Computed values

At the HISS level, the (100) surface of Fr2SnI4 (space group I4/mmm) (15.3 Å film) shows a computed band gap of 1.92 eV.
At the DFT (PBEsol) level, a neutral Hf vacancy (next to 3 C and 3 N) in Hf6C3N2O (space group P-1) (36-atom cell) shows a DOS within ~0.4 eV of E_F of 0.208 states/eV per atom.
At the vdW-DF3-opt2 level, the (110) surface of WO2 (space group Fm-3m) (13.8 Å film) shows a DOS within ~0.2 eV of E_F of 0.690 states/eV per atom.
According to DFT (LDA), the (100) surface of CaPtCuGa2 (space group I-4m2) (8.2 Å film) has a DOS within ~0.2 eV of E_F of 0.428 states/eV per atom.
At the DFT (LDA) level, the (11-20) surface plane of Ga2AlBAs4 (space group R3m) (9.6 Å film) (remark: doubtful: it includes the strain energy of another functional's geometry) shows a surface formation energy of 0.70 J/m².
According to r2SCAN+rVV10, a Se substitutional on N (Se_N) (2-fold site) in CaN6 (space group Fddd) (1 in 36) (remark: doubtful) has a computed widest band gap in the vicinity of the Fermi level of 1.332 eV.
At the DFT (PBEsol) level, Ba4Sn3Ge9 (space group Cm) shows a bulk modulus B of 47 GPa.
According to DFT (PBEsol), the (100) surface plane of Fe2MnGeN (space group I4/mcm) (7.7 Å film) (remark: not the ground state; doubtful) has a mean nearest-neighbour distance of 1.934 Å, an extent of the slab's atomic coordinates along the surface normal of 6.906 Å and a minimum interatomic distance of 1.765 Å.
According to r2SCAN+rVV10, CaRu2GeAs (space group I4mm) has a DOS within ~0.2 eV of E_F of 0.516 states/eV per atom.
According to DFT (PBEsol), a neutral vacant Au site (Va_Au) (next to 8 Ag and 4 Sn) in Au3Ag4Sn2 (space group C2/m) (36-atom cell) has a DOS within ~0.4 eV of E_F of 0.313 states/eV per atom.
At the hybrid DFT (HSE06) level, a Sr substitutional on Ba (Sr_Ba) (next to 6 Ba, 3 Pt and 4 Si) in Ba2PtSi (space group Amm2) (1 in 16) shows a DOS within ~0.4 eV of E_F of 0.447 states/eV per atom.
At the mBEEF level, SrLaIn (space group P6_3/mmc) shows a computed band gap of 0.00 eV.
At the r2SCAN+SOC level, W3IrPtAl3 (space group P3) (remark: doubtful: it includes the strain energy of another functional's geometry) shows a formation energy from the elements of -0.13 eV atom⁻¹.
At the DFT (r2SCAN) level, the (010) surface plane of Sc2CoSiGe (space group C2/m) (5.9 Å film) shows a work function φ of 4.02 eV.
According to BEEF-vdW, SrCuGe3 (space group Fmm2) has an atomic volume of 21.0 Å3/atom.
At the BEEF-vdW level, a neutral Hf interstitial (Hf_i) in Hf3AlCN (space group P-3m1) (48-atom cell) shows a DOS within ~0.4 eV of E_F of 0.352 states/eV per atom.
At the DFT (r2SCAN) level, YRu4P2 (space group P4_2/mnm) shows a formation energy from the elements of -0.77 eV atom⁻¹.
According to WC, the (110) surface of Nb2Rh2InSb (space group I-42d) (8.7 Å film) (remark: doubtful: it includes the strain energy of another functional's geometry) has a surface formation energy of 2.08 J/m².
According to DFT (PBEsol), Ba2SrCl6 (space group P-62m) has a Hill shear modulus of 17.86 GPa, a Hill-averaged Young's modulus of 46.67 GPa, a c11 of 65.38 GPa and a c12 of 33.32 GPa.
At the hybrid DFT (HSE06) level, lacunar spinel V4AlS8 (space group F-43m) shows a DOS within ~0.4 eV of E_F of 0.515 states/eV per atom.
According to DFT (PBEsol), the (110) surface plane of Pd4Te (space group P-42_1c) (7.6 Å film) has a surface formation energy of 1.31 J/m².
At the AM05 level, neutral Mo on the Nb site (Mo_Nb) in Nb2V5Mo5 (space group C2/m) (36-atom cell, from the pure elements) (remark: doubtful: it includes the strain energy of another functional's geometry) shows an E_f of -0.19 eV.
At the OFR2 level, MnFeGa12 (space group Amm2) shows a DOS within ~0.4 eV of E_F of 0.373 states/eV per atom.
At the DFT (LDA) level, AgRh5Se8 (space group F-43m) shows a DOS within ~0.4 eV of E_F of 0.540 states/eV per atom.